Simulation summary

Q: What does r2SCAN+rVV10 give for AuCu3-type ScIn3 (Pm-3m)?
A: The energy of formation is -0.41 eV/atom.

Q: What does r2SCAN+rVV10 give for BaPtSe6 (R-3)?
A: The energy of formation is -0.76 eV/atom.

Q: What does r2SCAN give for PbPtO3 (Fd-3m)?
A: The energy of formation is -0.83 eV/atom.

Task: estimate the r2SCAN result for Sc2TiIr5B2 (P4/mbm).
Answer: energy of formation -0.97 eV/atom

Task: estimate the PBE result for NaSnSbS3 (P3m1).
Answer: energy of formation -0.57 eV/atom

Q: What does r2SCAN give for PrMg2P2 (P-3m1)?
A: The energy of formation is -1.12 eV/atom.

Task: estimate the r2SCAN result for La2RhPtP2 (P-6m2).
Answer: energy of formation -1.45 eV/atom

Task: estimate the r2SCAN+rVV10 result for face-centered cubic Th.
Answer: energy of formation 0.00 eV/atom

Task: estimate the r2SCAN+rVV10 result for Hg3P2Cl2 (C2/m).
Answer: energy of formation -0.37 eV/atom

Q: What does r2SCAN give for NaZnGaN2 (P3m1)?
A: The energy of formation is -0.30 eV/atom.

Task: estimate the r2SCAN+rVV10 result for Ba3SbBr3 (Pm-3m).
Answer: energy of formation -2.07 eV/atom

Q: What does r2SCAN+rVV10 give for Na3AuS2 (R-3c)?
A: The energy of formation is -1.04 eV/atom.

Task: estimate the r2SCAN+U result for LiNiF2 (C2/m).
Answer: energy of formation -2.11 eV/atom

Q: What does r2SCAN give for LiPdH (P4/mmm)?
A: The energy of formation is -0.40 eV/atom.

Task: estimate the r2SCAN result for BaPd2Sn2 (P4/nmm).
Answer: energy of formation -0.75 eV/atom

Task: estimate the r2SCAN result for NaYPdSn (F-43m).
Answer: energy of formation -0.64 eV/atom